r²SCAN gives polar orthorhombic ZrO2 (space group 29) with cation-site Al at 12.5% and compensating O vacancies on 3.12% of the O sublattice ((111) film at +2% biaxial strain, one quasi-random Zr28Al4O62 cell, lowest unconstrained path found for polarization reversal in 32 formula units) (remark: not checked against measurements; the polar phase is strongly distorted) an energy barrier for polarization reversal of 70.3 meV per formula unit.